Computed values

formula  system  method  remark  result
CH3* dissociation to CH2* + H* at the (100) surface of iridium  -  optB88-vdW//rev-vdW-DF2  not checked against measurements  reaction energy (each species adsorbed separately) -0.39 eV
clean GaAs(001)-c(4×4)β  reaction SbH3(g) → SbH2* + H* (dissociative adsorption) at the two atoms of one dimer (bare As and bare As), the dimer is the middle one of its block, 1.28 nm² cell  rev-vdW-DF2//r2SCAN+rVV10  not checked against measurements; other bonds change too  reaction energy (from the separated reactants to the product) 0.66 eV
reaction Rh(cyclo[CH2CHCHCHCHCH])(EtCp)* → Rh(EtCp)* + cyclo[CH2CHCHCHCHCH]* on Rh(100)  -  rev-vdW-DF2  this method puts whole depositions too far uphill; an adsorbate's ring lies on the surface, and has nearly left its metal  reaction energy (each species adsorbed separately) 0.16 eV
amorphous SiO2 of low density  reaction Si-O + HCl → Si-Cl + H-O of one molecule with one Si-O bond, at one 1.63 Å bond picked as typical, with the attacked Si bonded to 4 O, and the leaving O to 2 Si at an angle of 127° to the bond  r2SCAN+rVV10  this method missed its lab check on reaction energies; the glass is a bond-switching model  reaction energy (from the free gas and the empty glass, negative if favourable) 1.10 eV
cyclo[C(CH3)(SiI)CHCHCHCH]* → cyclo[C(CH3)(Si)CHCHCHCH]* + I* on the Si-terminated ZrSi2(021) surface (axes c < a < b)  -  r2SCAN+rVV10//rev-vdW-DF2  not checked against measurements  reaction energy (each species adsorbed separately) -1.03 eV
dissociation of adsorbed Ti(C6H6)2 into adsorbed Ti(C6H6) and C6H6 on Si-terminated C49 TiSi2(021) (lattice parameters a < c < b)  -  rev-vdW-DF2  this method puts whole depositions too far uphill  reaction energy (each species adsorbed separately) -2.13 eV
CH3OH* + O* → CH3O* + OH* on Ru(0001) (5.9 O/nm² precoverage)  supercell area of 1.02 nm²  rev-vdW-DF2  not checked against measurements  reaction energy (each species adsorbed separately) 0.30 eV
Al–CH3CH(CH2)CH3 bond scission in Al(CH3CH(CH2)CH3)2* giving Al(CH3CH(CH2)CH3)* + CH3CH(CH2)CH3* on Al-terminated Ni2Al3(10-11)  -  optB88-vdW//rev-vdW-DF2  this method puts whole depositions too far uphill  reaction energy (each species adsorbed separately) -0.69 eV
reaction cyclo[C(CHCH)CHCHCHCH]* → CHCHCHCHCCHCH* on Ni/Si-terminated NiSi(010) (axes b < a < c)  -  rev-vdW-DF2  not checked against measurements  reaction energy (each species adsorbed separately) 0.20 eV
Ge(001) surface with a 2×1 surface unit cell and Cl termination  reaction P(SiH3)3(g) + Cl* → P(SiH3)2* + SiH3Cl(g) (exchange with a surface group; the two bonds swap partners) at a surface Ge atom, 2.56 nm² supercell  HSE06-D3(BJ)//r2SCAN+rVV10  not checked against measurements  reaction energy (from the separated reactants to the separated products) -0.73 eV; reaction energy (from the separated reactants to the adsorbed products, before desorption) -0.68 eV
SiH2(CH3)2* dissociation to SiH(CH3)2* + H* at the (111) surface of nickel  -  r2SCAN+rVV10//rev-vdW-DF2  not checked against measurements  reaction energy (each species adsorbed separately) -1.88 eV
Si0.5Ge0.5(100)-(2×1), with one H on each dimer atom  etch step (*Ge)(*Si)(*SiH)GeH + H(g) → (*Ge)(*SiH)GeH2 + *Si• (H• breaking the Ge-Si back bond, from the Ge side), at a site with one Ge that starts bonded to H at 1.54, Si at 2.40, Si at 2.46 and Ge at 2.44 Å, whose 2.40 Å bond breaks, 1.22 nm² cell  r2SCAN+rVV10  not checked against measurements; one random arrangement of the alloy  reaction energy (from the separated reactants to the product) -0.89 eV
otherwise adsorbate-free Ge(001)-(2×1)  reaction SiH2Cl* → SiHCl* + H* (decomposition of an adsorbed fragment; the group's H moves to a surface Ge atom that is two bonds from its site, and its Si atom bonds to a surface Ge atom that is two bonds from its site) at the two atoms of one dimer (Ge-SiH2Cl and Sn-Cl), 2.56 nm² supercell  HSE06-D3(BJ)//r2SCAN+rVV10  not checked against measurements; the reference surface relaxed to a lower form  reaction energy (to the product, at the best site found) -0.06 eV
reaction Cu(acac)2* + H* → Cu(acac)* + Hacac* on Al/Cu-terminated η2-CuAl(001) (axes b < c < a)  Hacac: acetylacetone (enol), acac: acetylacetonate  rev-vdW-DF2  this method puts whole depositions too far uphill  reaction energy (each species adsorbed separately) -0.94 eV
Ti(CH3)Cl3(a) + H(a) → TiCl3(a) + CH4(a) on Al3Ti(110) (Al-terminated)  -  RPBE//rev-vdW-DF2  this method puts whole depositions too far uphill  reaction energy (each species adsorbed separately) -0.60 eV
reaction Al(CH3)2Cl2* + ZrCl3* → Zr(CH3)Cl3* + Al(CH3)Cl2* on D0₂₃-structured ZrAl3(110) with Al termination  -  RPBE//rev-vdW-DF2  this method puts whole depositions too far uphill  reaction energy (each species adsorbed separately) -0.55 eV
elementary step SiH3CH2CHCH2* → CH2CHCH2* + SiH3* on CoSi2(110) with mixed Co/Si termination  -  r2SCAN+rVV10//rev-vdW-DF2  not checked against measurements  reaction energy (each species adsorbed separately) -0.84 eV
bond-breaking step N2H4* → NH2NH* + hydrogen adatom on molybdenum (110) with a preadsorbed (CH3)3CN density of 2.9 nm⁻²  supercell area of 1.75 nm²  rev-vdW-DF2  not checked against measurements  reaction energy (each species adsorbed separately) -1.51 eV
(2×1) Si(100) with one fluorine atom chemisorbed on each atom of the surface dimers  etch step (*Si)2(*SiF)SiF + F(g) → (*Si)2SiF2 + *SiF• (F• breaking the Si-Si dimer bond; biaxially strained by -2%), cell area 1.14 nm²  HSE06-D3(BJ)//r2SCAN+rVV10 with a ωB97M-V cluster correction  not checked against measurements  reaction energy (from the separated reactants to the product) -3.87 eV
PH2* → PH* + H* on θ-CuAl2(101) (Al/Cu-terminated)  -  rev-vdW-DF2  not checked against measurements  reaction energy (each species adsorbed separately) -0.19 eV
CHOH(ads) → COH(ads) + H(ads) on HfN(100) with mixed Hf/N termination  -  RPBE//rev-vdW-DF2  not checked against measurements  reaction energy (each species adsorbed separately) 0.50 eV
β-Si3N4(0001) slab with 6.0 NH2 and 6.0 NH surface sites per nm²  reaction N-H* + N-Ta(NMe2)4* → (N)2Ta(NMe2)3* + HNMe2 (later ligand exchange; following N-H* + Ta(NMe2)5 → N-Ta(NMe2)4* + HNMe2; the grafted Ta is bonded to one NH of the surface), cell area 1.50 nm²  HSE06-D3(BJ)//r2SCAN+rVV10  not checked against measurements  reaction energy (to the separated products, at the best site found) 0.57 eV
reaction Ru(CH3NC(CH3)NCH2)* → Ru* + CH3NC(CH3)NCH2* on Al/Ru-terminated RuAl(110)  -  RPBE//rev-vdW-DF2  this method puts whole depositions too far uphill  reaction energy (each species adsorbed separately) 0.26 eV
amorphous ZnSnO3  reaction Zn-O + H2O → Zn-OH + H-O of one molecule with one Zn-O bond, at one 1.99 Å bond picked as typical, with the attacked Zn bonded to 4 O, and the leaving O to 4 Zn at angles of 90°, 109° and 113° to the bond  rev-vdW-DF2 on r2SCAN+rVV10 geometries  the same calculation in r2SCAN+rVV10 missed its lab check on reaction energies; a learned potential made the glass; other bonds change too; the search is unsure in glasses with a metal; the energy may include a settling of the glass; the search may have missed a lower form  reaction energy (from the free gas and the empty glass, negative if favourable) 1.59 eV
bare W(110)  reaction Et* + H* → C2H6 (ligand's removal by adsorbed hydrogen; following C2H6 → Et* + H*), 1.13 nm² cell  RPBE//r2SCAN+rVV10  not checked against measurements  reaction energy (to the separated products) 0.08 eV; reaction energy (to the adsorbed products, before desorption) 0.34 eV; desorption energy of the gaseous product -0.25 eV
CuCl2(001) surface  ligand transfer Cl* + Sn(acac)2 → acac* + SnCl(acac), which hands acac to a top Cu atom (originally bonded to 4 Cl), 1.67 nm² supercell  r2SCAN+rVV10  not checked against measurements; a lower magnetic state may exist; its electronic state is in doubt; the product has a lower form  reaction energy (from the separated reactants to the separated products) 2.30 eV
SiIN(CH3)2(ads) → SiN(CH3)2(ads) + I(ads) on Ti5Si3(0001) with mixed Si/Ti termination  -  r2SCAN+rVV10//rev-vdW-DF2  not checked against measurements; run without spin, with rev-vdW-DF2's change with spin added; the program warned about an electronic state  reaction energy (each species adsorbed separately) -0.99 eV
hydroxylated monoclinic HfO2(001), with 7.6 bridging OH per nm²  reaction O-H* + O-Ta(NtBu)(NEt2)2* → (O)2Ta(NtBu)(NEt2)* + HNEt2 (later ligand exchange; following O-H* + Ta(NtBu)(NEt2)3 → O-Ta(NtBu)(NEt2)2* + HNEt2; the grafted Ta is bonded to two O and one OH of the surface), 1.06 nm² cell  r2SCAN+rVV10  not checked against measurements  reaction energy (to the separated products) 1.74 eV; reaction energy (to the separated products, at the best site found) 1.03 eV; reaction energy (to the adsorbed products, before desorption) 0.02 eV; desorption energy of the gaseous product 1.73 eV
CH2C(CH)CH2* → CH2C(C)CH2* + H* on the Al-terminated NiAl(100) surface  -  optB88-vdW//rev-vdW-DF2  not checked against measurements  reaction energy (each species adsorbed separately) 0.37 eV
the reaction TaNI3* + H* → TaNI2* + HI* on N-terminated ε-TaN(10-11)  -  optB88-vdW//rev-vdW-DF2  this method puts whole depositions too far uphill  reaction energy (each species adsorbed separately) 1.94 eV
amorphous Ta2O5  reaction Ta-O + H2S → Ta-SH + H-O of one molecule with one Ta-O bond, at one 1.84 Å bond picked for a low transition state, with the attacked Ta bonded to 6 O, and the leaving O to 2 Ta at an angle of 141° to the bond  PBE0-D3(BJ) on r2SCAN+rVV10 geometries  the same calculation in r2SCAN+rVV10 missed its lab check on reaction energies; a learned potential made the glass; other bonds change too; the search is unsure in glasses with a metal; the attacked bond doesn't fully break  reaction energy (from the free gas and the empty glass, negative if favourable) 0.45 eV
decomposition of RhF4* to RhF3* + F* over Al/Rh-terminated RhAl(110) in the presence of preadsorbed atomic carbon (7.9 atoms/nm²)  supercell area of 1.01 nm²  RPBE//rev-vdW-DF2  this method puts whole depositions too far uphill; the surface itself rearranges; the layer rearranges into a lower form than its reference; a bond is so stretched that an adsorbate may be little more than its pieces; an adsorbed state may be short-lived; the layer rearranges into a higher form than its reference, and a lower one may exist; the layer has a lower arrangement that the search missed; may include a further rebuilding of the surface; the layer is metastable  reaction energy (each species adsorbed separately) -2.25 eV